Calculated properties

Crystal & Space group & System & Method & Remark & C Bader charge [e] & Shortest carbon-tantalum distance [Å] & Height of carbon relative to the outermost substrate atom [Å] \\
\hline
tantalum mononitride & P$\bar{6}$m2, hexagonal & (10$\bar{1}$0) cleavage through a layer of substitutional C on N sites, WC-type, C areal density 2.95 nm⁻² = 1 per 4 primitive cells of the cleavage plane, neutral cell, 1.70 Å interlayer cut, one side N-terminated and the other Ta-terminated, C ending up on the relaxed Ta side & r2SCAN & r2SCAN probably overstates the clean faces' magnetism & -1.76 & 2.09 & -0.13 \\